Simulation summary

NaSmS₂ (R-3m), temperature: 600 K
functional: DFT-r2SCAN
median free path (heat carriers): 8.8 nm
median speed (heat carriers): 2.4 km/s
median lifetime (heat carriers): 3.4 ps

scheelite-type yttrium arsenate, temperature: 600 K
functional: DFT-r2SCAN
median free path (heat carriers): 13 nm
median speed (heat carriers): 3.4 km/s
median lifetime (heat carriers): 3.2 ps

antifluorite sodium oxide, temperature: 300 K
functional: DFT-r2SCAN
median free path (heat carriers): 18 nm
median speed (heat carriers): 3.9 km/s
median lifetime (heat carriers): 4.5 ps

cubic perovskite potassium magnesium fluoride, temperature: 300 K
functional: DFT-r2SCAN
median free path (heat carriers): 5.7 nm
median speed (heat carriers): 3.2 km/s
median lifetime (heat carriers): 2.2 ps

6H-Ba₃ZnRu₂O₉, temperature: 300 K
functional: DFT-r2SCAN
median free path (heat carriers): 18 nm
median speed (heat carriers): 2.6 km/s
median lifetime (heat carriers): 6.5 ps

indium monotelluride (P-6m2), temperature: 300 K
functional: r²SCAN+rVV10
median free path (heat carriers): 92 nm
median speed (heat carriers): 1.4 km/s
median lifetime (heat carriers): 50 ps

Ca₂Si₉B₃₆C (Cm), temperature: 600 K
functional: DFT-r2SCAN
median free path (heat carriers): 100 nm
median speed (heat carriers): 6.3 km/s
median lifetime (heat carriers): 15 ps

Zn₂SnSiP₄ (I-4), temperature: 300 K
functional: DFT-r2SCAN
median free path (heat carriers): 500 nm
median speed (heat carriers): 3.2 km/s
median lifetime (heat carriers): 160 ps